Cl transfer to the surface (MoO2Cl2* → MoO2Cl* + Cl*) on the Si-terminated (112) slab of tetragonal MoSi2 with a preadsorbed O layer of 7.3 atoms nm⁻², 1.24 nm² cell / rev-vdW-DF2 (remark: this method missed its lab check on clean surfaces' barriers; the layer has a lower arrangement that the search missed; the surface itself rearranges; may include a further rebuilding of the surface) / E_a,app (from the gas-phase reactant) -3.15 eV
elementary step *SiBr3Cl → *SiBr3 + *Cl on the Si/Ti-terminated (131) facet of TiSi2 (C54 structure, a < b < c) / RPBE//rev-vdW-DF2 (remark: it probably has a faster way to split; only an estimate, as no saddle converged; a reactant or product has no intact minimum) / E_a,app (from the gas-phase reactant) -0.04 eV
reaction IrCp(CO)2* → IrCp(CO)* + CO* on Ir(211) / optB88-vdW//rev-vdW-DF2 (remark: the same calculation in rev-vdW-DF2 missed its lab check; it probably has a faster way to split) / E_a,app (from the gas-phase reactant) -4.67 eV
MoCl5* dissociation to MoCl4* + Cl* on O/Mo(110) with 10.7 O atoms/nm², 1.12 nm² cell / r²SCAN+rVV10//rev-vdW-DF2 (remark: the same calculation in rev-vdW-DF2 missed its lab check on clean surfaces' barriers; the layer has a lower arrangement that the search missed; the layer rearranges into a higher form than its reference, and a lower one may exist; further bonds break past the saddle) / E_a,app (from the gas-phase reactant) -2.53 eV
the reaction Ru(cymene)(chd)* → Ru(cyclo[C(CH(CH3)2)CHCHC(CH2)CHCH])(chd)* + H* on Ru(0001) precovered with 0.6 cymene per nm², 1.59 nm² cell, chd: 1,3-cyclohexadiene, cymene: p-cymene / RPBE//rev-vdW-DF2 (remark: any barrier to entering the layer is left out) / E_a,app (from the gas-phase reactant) 2.15 eV
reaction Al(CH3CH(CH2)CH3)2(dmap)* → Al(CH3CH(CH2)CH3)2* + dmap* on Al-terminated θ-CuAl2(001), dmap: 1-dimethylamino-2-propoxide / RPBE//rev-vdW-DF2 (remark: the barrier may be too low, as DFT didn't follow the whole path; DFT didn't follow the whole path) / E_a,app (from the gas-phase reactant) 0.79 eV
dissociation of adsorbed RhCl(PF3)2 into adsorbed Rh(PF3)2 and Cl on Rh(211) / RPBE//rev-vdW-DF2 (remark: it probably has a faster way to split) / E_a,app (from the gas-phase reactant) -2.19 eV